Task: estimate the r2SCAN+D3(BJ) result for SrMg4Sc in F-43m, #216 (uniaxially strained by +0.8% along [110]).
Answer: N(E) within ~0.2 eV of E_F 0.729 states/eV per atom, E_strain 0.321 meV atom⁻¹ and longitudinal stress in uniaxial tension (+) or compression (−) 0.478 GPa

Q: What does v2-sregTM give for ZnIn2 in I4/mcm, #140?
A: The N(E) within ~0.2 eV of E_F is 0.370 states/eV per atom.

Q: What does HSE12 give for W2Ru in P4/mmm?
A: The N(E) within ~0.2 eV of E_F is 0.708 states/eV per atom.

Task: estimate the r2SCAN result for GaB4P4Sb in Imm2, #44.
Answer: N(E) within ~0.2 eV of E_F 0.021 states/eV per atom

Task: estimate the r2SCAN+SOC result for Ca2Rh3Zn in R-3m, #166.
Answer: N(E) within ~0.2 eV of E_F 0.734 states/eV per atom

Task: estimate the optB86b-vdW result for V5Si in Cmmm, #65.
Answer: N(E) within ~0.2 eV of E_F 0.994 states/eV per atom

Q: What does r2SCAN+SOC give for LaYPdGa in Amm2, #38?
A: The N(E) within ~0.2 eV of E_F is 0.700 states/eV per atom and the Fermi velocity averaged over the Fermi surface is 3.147 10⁵ m/s.

Task: estimate the MS-PBEl result for YPtAuAg in I-4m2, #119 (uniaxially strained by +0.5% along [001]).
Answer: N(E) within ~0.2 eV of E_F 0.359 states/eV per atom, Fermi velocity averaged over the Fermi surface 5.888 10⁵ m/s, E_strain 0.107 meV atom⁻¹ and longitudinal stress in uniaxial tension (+) or compression (−) 0.551 GPa

Task: estimate the PBEsol result for HfIrPdIn in F-43m, #216.
Answer: N(E) within ~0.2 eV of E_F 0.573 states/eV per atom, Fermi velocity averaged over the Fermi surface 4.809 10⁵ m/s, shear modulus (VRH average) 34.29 GPa, Young's modulus (Voigt–Reuss–Hill average) 97.03 GPa, elastic stiffness c11 198.4 GPa and elastic stiffness c12 185.6 GPa

Q: What does rSCAN give for CuAg in Fd-3m (remark: doubtful)?
A: The N(E) within ~0.2 eV of E_F is 0.295 states/eV per atom.

Q: What does r2SCAN give for YScAu2Ge2 in P3m1 (remark: doubtful: the average over energy may be far from the value at the Fermi level itself, and can even change the other way)?
A: The N(E) within ~0.2 eV of E_F is 0.333 states/eV per atom.

Q: What does r2SCAN give for Sn7Ge in Cm, #8?
A: The N(E) within ~0.2 eV of E_F is 0.049 states/eV per atom.

Task: estimate the HSE12s result for Pb2SiGe3 in Cm, #8.
Answer: N(E) within ~0.2 eV of E_F 0.043 states/eV per atom

Q: What does LDA give for CSi4 in C2/m, #12?
A: The N(E) within ~0.2 eV of E_F is 0.086 states/eV per atom.

Task: estimate the rMS-RPBEl result for MgAu3In2 in P-3m1, #164 (fixed MgRh3In2 cell).
Answer: N(E) within ~0.2 eV of E_F 0.269 states/eV per atom

Task: estimate the optB88-vdW result for MgRhAl in P-62m, #189.
Answer: N(E) within ~0.2 eV of E_F 0.357 states/eV per atom

Q: What does HSE06 give for LaZnSi in Pmmm?
A: The N(E) within ~0.2 eV of E_F is 0.525 states/eV per atom.

Q: What does BLYP give for TaRhCu4 in F-43m, #216?
A: The N(E) within ~0.2 eV of E_F is 0.343 states/eV per atom.

Q: What does rSCAN give for RhNi7 in Fm-3m, #225?
A: The N(E) within ~0.2 eV of E_F is 1.238 states/eV per atom, the spin polarization P close to the Fermi level is -74.77 % and the largest local spin magnetic moment μ_spin is 0.835 μ_B.

Q: What does GFN1-xTB (tight binding) give for Ge6SiC in R3m (-1% uniaxial strain along [0001])?
A: The N(E) within ~0.2 eV of E_F is 0.132 states/eV per atom, the E_strain is 0.867 meV atom⁻¹ and the longitudinal stress in uniaxial tension (+) or compression (−) is -1.256 GPa.

Task: estimate the r2SCAN result for rock-salt ZnTe in Fm-3m, #225.
Answer: N(E) within ~0.2 eV of E_F 0.471 states/eV per atom and Fermi velocity averaged over the Fermi surface 6.006 10⁵ m/s

Task: estimate the PBEsol result for ScHfNi in P4/nmm.
Answer: N(E) within ~0.2 eV of E_F 0.912 states/eV per atom, shear modulus (VRH average) 37.83 GPa, Young's modulus (Voigt–Reuss–Hill average) 100.8 GPa, elastic stiffness c11 150.9 GPa, elastic stiffness c12 60.00 GPa and elastic stiffness c13 79.58 GPa

Task: estimate the r2SCAN result for Lu2NBi in P4/nmm, #129 (fixed La2NBi cell).
Answer: N(E) within ~0.2 eV of E_F 0.068 states/eV per atom

Q: What does PBEsol give for Mg4Zn2In in R-3m, #166?
A: The N(E) within ~0.2 eV of E_F is 0.383 states/eV per atom, the elastic stiffness c11 is 60.93 GPa, the elastic stiffness c12 is 48.49 GPa, the elastic stiffness c13 is 28.20 GPa, the elastic stiffness c33 is 59.29 GPa and the elastic stiffness c44 is 13.99 GPa.